First-principles data

Compound	Symmetry	System	Theory	D(E) averaged from about 0.4 eV below to about 0.4 eV above EF [states/eV per atom]
A15 IrTi3	#223	-	HSE12s	0.957
Nb4Ta2CN5	#187	neutral interstitial nitrogen (N_i), 48-atom cell	r2SCAN+rVV10+SOC	0.176
intermetallic YAl6	#125	lanthanum-on-yttrium substitution (LaY), 1 in 4	MGGAC	0.226
hcp titanium	-	-	PBEsol	1.320
barium iridate (BaIrO3)	#15	bromine-on-oxygen substitution (BrO) (site 5 of 5), 1 in 18	optPBE-vdW	0.569
Rh5Sc2B2Si	#127	nitrogen-on-boron substitution (NB), 1 in 8	LDA	0.333
dimolybdenum carbide (Mo2C)	#140	-	r2SCAN+rVV10	0.575
intermetallic CaRu2Ga3	#63	-	HSE06	0.388